Calculated properties

At the r2SCAN+rVV10 level, lead palladium chloride (Pb$_{2}$PdCl$_{6}$) (space group P2$_{1}$/c, no. 14) shows a 1D u$_{rms}$(Pb) at 0 K of 0.042 Å, a 1D u$_{rms}$(Pd) at 0 K of 0.042 Å and a 1D u$_{rms}$(Cl) at 0 K of 0.063 Å. According to r2SCAN, potassium zirconium oxide (K$_{2}$ZrO$_{3}$) (space group Pnma, no. 62) has a 1D u$_{rms}$(K) at 0 K of 0.062 Å, a 1D u$_{rms}$(Zr) at 0 K of 0.036 Å and a 1D u$_{rms}$(O) at 0 K of 0.066 Å. According to r2SCAN, BaMg2Al2N4 (space group Cm) has a 1D u$_{rms}$(Ba) at 0 K of 0.035 Å, a 1D u$_{rms}$(Mg) at 0 K of 0.049 Å, a 1D u$_{rms}$(Al) at 0 K of 0.043 Å and a 1D u$_{rms}$(N) at 0 K of 0.053 Å. According to r2SCAN, calcium indium ruthenium oxide (Ca$_{2}$InRuO$_{6}$) (space group P2$_{1}$/c, no. 14) has a 1D u$_{rms}$(Ca) at 0 K of 0.048 Å, a 1D u$_{rms}$(In) at 0 K of 0.032 Å, a 1D u$_{rms}$(Ru) at 0 K of 0.029 Å and a 1D u$_{rms}$(O) at 0 K of 0.057 Å. At the r2SCAN level, sodium magnesium chloride (Na$_{2}$MgCl$_{4}$) (space group Pbam, no. 55) shows a 1D u$_{rms}$(Na) at 0 K of 0.077 Å, a 1D u$_{rms}$(Mg) at 0 K of 0.062 Å and a 1D u$_{rms}$(Cl) at 0 K of 0.060 Å. According to r2SCAN+rVV10, C$_{6}$H$_{6}$CuN$_{2}$O$_{4}$ (space group C2/c, no. 15) has a 1D u$_{rms}$(Cu) at 0 K of 0.046 Å, a 1D u$_{rms}$(C) at 0 K of 0.067 Å, a 1D u$_{rms}$(O) at 0 K of 0.073 Å, a 1D u$_{rms}$(N) at 0 K of 0.062 Å and a 1D u$_{rms}$(H) at 0 K of 0.145 Å. At the r2SCAN level, potassium beryllium fluoride (K$_{2}$BeF$_{4}$) (space group Pnma, no. 62) shows a 1D u$_{rms}$(K) at 0 K of 0.062 Å, a 1D u$_{rms}$(Be) at 0 K of 0.064 Å and a 1D u$_{rms}$(F) at 0 K of 0.074 Å. At the r2SCAN level, Cu$_{2}$CdSiSe$_{4}$ (space group I-42m, no. 121) shows a 1D u$_{rms}$(Cu) at 0 K of 0.055 Å, a 1D u$_{rms}$(Cd) at 0 K of 0.047 Å, a 1D u$_{rms}$(Si) at 0 K of 0.048 Å and a 1D u$_{rms}$(Se) at 0 K of 0.043 Å. According to r2SCAN, monoclinic Nb$_{6}$C$_{5}$ (space group C2/m, no. 12) has a 1D u$_{rms}$(Nb) at 0 K of 0.031 Å and a 1D u$_{rms}$(C) at 0 K of 0.050 Å. According to r2SCAN+U, lithium vanadium bromide (Li$_{2}$VBr$_{4}$) (space group Cmmm, no. 65) has a 1D u$_{rms}$(Li) at 0 K of 0.112 Å, a 1D u$_{rms}$(V) at 0 K of 0.048 Å and a 1D u$_{rms}$(Br) at 0 K of 0.049 Å. At the r2SCAN level, scandium arsenide (Sc$_{3}$As$_{2}$) (space group Pnma, no. 62) shows a 1D u$_{rms}$(Sc) at 0 K of 0.046 Å and a 1D u$_{rms}$(As) at 0 K of 0.040 Å. According to r2SCAN+U, aluminum vanadium oxide (AlVO$_{3}$) (space group P2$_{1}$/m, no. 11) has a 1D u$_{rms}$(Al) at 0 K of 0.043 Å, a 1D u$_{rms}$(V) at 0 K of 0.037 Å and a 1D u$_{rms}$(O) at 0 K of 0.051 Å. At the r2SCAN+U level, Y$_{2}$Co(SO$_{4}$)$_{2}$(TeO$_{3}$)$_{2}$ (space group P-1, no. 2) shows a 1D u$_{rms}$(Y) at 0 K of 0.039 Å, a 1D u$_{rms}$(Co) at 0 K of 0.042 Å, a 1D u$_{rms}$(Te) at 0 K of 0.036 Å, a 1D u$_{rms}$(S) at 0 K of 0.043 Å and a 1D u$_{rms}$(O) at 0 K of 0.063 Å. According to r2SCAN, Y$_{6}$MnSi$_{2}$S$_{14}$ (space group P3, no. 143) has a 1D u$_{rms}$(Y) at 0 K of 0.041 Å, a 1D u$_{rms}$(Mn) at 0 K of 0.049 Å, a 1D u$_{rms}$(Si) at 0 K of 0.047 Å and a 1D u$_{rms}$(S) at 0 K of 0.051 Å. At the r2SCAN level, gadolinium scandium oxide (Gd$_{3}$ScO$_{6}$) (space group Cmc2$_{1}$, no. 36) shows a 1D u$_{rms}$(Gd) at 0 K of 0.031 Å, a 1D u$_{rms}$(Sc) at 0 K of 0.040 Å and a 1D u$_{rms}$(O) at 0 K of 0.057 Å. At the r2SCAN level, Li$_{3}$Ga(BO$_{3}$)$_{2}$ (space group P-1, no. 2) shows a 1D u$_{rms}$(Li) at 0 K of 0.081 Å, a 1D u$_{rms}$(Ga) at 0 K of 0.039 Å, a 1D u$_{rms}$(B) at 0 K of 0.054 Å and a 1D u$_{rms}$(O) at 0 K of 0.059 Å. At the r2SCAN level, ordered Ga$_{0.5}$Al$_{0.5}$F$_{3}$ (space group R-3, no. 148) shows a 1D u$_{rms}$(Ga) at 0 K of 0.036 Å, a 1D u$_{rms}$(Al) at 0 K of 0.043 Å and a 1D u$_{rms}$(F) at 0 K of 0.058 Å. According to r2SCAN+rVV10, Ca$_{4}$BiNTe (space group Cmcm, no. 63) has a 1D u$_{rms}$(Ca) at 0 K of 0.052 Å, a 1D u$_{rms}$(Bi) at 0 K of 0.034 Å, a 1D u$_{rms}$(N) at 0 K of 0.059 Å and a 1D u$_{rms}$(Te) at 0 K of 0.040 Å. According to r2SCAN+U, CaFeTeO$_{6}$ (space group P-31c, no. 163) (remark: Force constants that were fitted to randomly displaced supercells do give a clearly imaginary mode, which these waves may have missed) has a 1D u$_{rms}$(Ca) at 0 K of 0.049 Å, a 1D u$_{rms}$(Fe) at 0 K of 0.038 Å, a 1D u$_{rms}$(Te) at 0 K of 0.031 Å and a 1D u$_{rms}$(O) at 0 K of 0.056 Å. At the r2SCAN+rVV10 level, CoGeTe$_{3}$ (space group R-3, no. 148) shows a 1D u$_{rms}$(Co) at 0 K of 0.041 Å, a 1D u$_{rms}$(Ge) at 0 K of 0.045 Å and a 1D u$_{rms}$(Te) at 0 K of 0.038 Å. According to r2SCAN, BaCaAlF7 (space group P2/c) has a 1D u$_{rms}$(Ba) at 0 K of 0.039 Å, a 1D u$_{rms}$(Ca) at 0 K of 0.047 Å, a 1D u$_{rms}$(Al) at 0 K of 0.045 Å and a 1D u$_{rms}$(F) at 0 K of 0.064 Å. According to r2SCAN, Mg$_{10}$Si$_{3}$O$_{14}$F$_{4}$ (space group Pnnm, no. 58) has a 1D u$_{rms}$(Mg) at 0 K of 0.048 Å, a 1D u$_{rms}$(Si) at 0 K of 0.039 Å, a 1D u$_{rms}$(O) at 0 K of 0.050 Å and a 1D u$_{rms}$(F) at 0 K of 0.057 Å. According to r2SCAN, L21 Ni$_{2}$VAl has a 1D u$_{rms}$(Ni) at 0 K of 0.052 Å, a 1D u$_{rms}$(V) at 0 K of 0.041 Å and a 1D u$_{rms}$(Al) at 0 K of 0.050 Å. At the r2SCAN+U level, calcium vanadium fluoride (CaVF$_{4}$) (space group C2/c, no. 15) shows a 1D u$_{rms}$(Ca) at 0 K of 0.047 Å, a 1D u$_{rms}$(V) at 0 K of 0.043 Å and a 1D u$_{rms}$(F) at 0 K of 0.063 Å.